{"formula": "(111)-oriented bixbyite In₂O₃ with a clean surface", "case": "top In atom (originally bonded to 5 O) carrying 3 Cl and 2 THF (the surface has 3 H on its O atoms), lateral cell area of 1.78 nm²", "xc": "r2SCAN+rVV10", "remark": "a state may be metastable", "outward displacement of the In atom [Å]": 2.56}